Calculated properties

LAK on r²SCAN geometries run on a-InGaZnO4 at a low density of 4.75 g/cm³, Zn atom (bonded to 4 O at 1.88 to 2.06 Å), quenched, defect-free, sample ID 8 (remark: such values missed their lab check; a learned potential made the glass) finished: quadrupole coupling C_Q of ⁶⁷Zn = 29.1 MHz
scalar-relativistic Hartree-Fock run on pair of neutral Ru and La atoms in vacuum, b = 0 trajectory on the lowest electronic state found, as a function of relative translational energy (remark: not checked against measurements) finished: distance of closest approach (at 3000 eV) = 0.520 Å
ωB97X-D3(BJ) run on gaseous CCl2Br⁺, singlet, cation of: bromodichloromethyl radical finished: Hirshfeld charge on the C atom = 0.12 e, Hirshfeld charge on each Cl atom = 0.27 e, Hirshfeld charge on the Br atom = 0.33 e
B2GP-PLYP-D3(BJ)//ωB97X-D3(BJ) run on gas-phase dissociative ionization e⁻ + GaF3(SMe2) → GaF2(SMe2)⁺ + F + 2 e⁻ (remark: not checked against measurements) finished: thermochemical threshold energy at 0 K = 12.35 eV